| crystal | case | theory | remark | result |
|---|---|---|---|---|
| bare β-Si3N4(0001) | Si atom (in H2ISi; bonded to 2 H and I, and to N of the surface) of reacted SiH2I2 (split into H2ISi (on N and Si) and I (on Si)), coverage 0.67 per nm² | r2SCAN+rVV10 | the surface is metastable, as it has a lower form; other products may be lower | smallest bond length d(Si–H) 1.46 Å; longest Si–H bond length 1.47 Å; length of the Si–I bond 2.52 Å; adsorbate–surface Si–N bond length 1.72 Å; height above the topmost non-hydrogen atom of the adsorbate-free surface 1.2 Å |
| amorphous HfO2 with 6.7 OH per nm² | Si atom (bonded to 2 H and 2 N) of intact adsorbed SiH2(NMe2)2, coverage 0.84 per nm² | r2SCAN+rVV10 | one small patch, and a learned potential made the glass | smallest bond length d(Si–H) 1.48 Å; longest Si–H bond length 1.49 Å; smallest bond length d(Si–N) 1.69 Å; longest Si–N bond length 1.80 Å; height above the topmost non-hydrogen atom of the adsorbate-free surface 0.4 Å |
| Ge(100)-(2×1), with one OH and one H on each dimer, and every OH on the same side of the row | Si atom (in ClH2Si; bonded to 2 H and Cl, and to O of the surface) of the adsorbed product of the step O-H* + SiH2Cl2 → O-SiH2Cl* + HCl, coverage 0.78 per nm² | r2SCAN+rVV10 | the product may have lower forms | smallest bond length d(Si–H) 1.47 Å; longest Si–H bond length 1.48 Å; length of the Si–Cl bond 2.09 Å; adsorbate–surface Si–O bond length 1.61 Å; height above the topmost non-hydrogen atom of the adsorbate-free surface 0.7 Å |